Computed values

[r2SCAN] Sr₅Ir₃O₁₂ (space group P6̄2m), Mo substitutional on Ir (Mo_Ir), sublattice concentration 1/6 (remark: doubtful: the cells may be in different spin or electronic states, so their differences needn't come from the stated change): lattice constant a = 9.848 Å, lattice parameter c = 3.288 Å, average of the 6 shortest interatomic distances from the doping site = 2.003 Å, relative change in mean atomic volume = 0.893 %